Within HSE03, tetragonal Ca₄Sr₄Si₃Ge [No. 107] (remark: doubtful: it includes the strain energy of another functional's geometry) is found to have an energy of mixing from SrCaGe and SrCaSi in the P4/nmm structure of 0.029 meV/atom.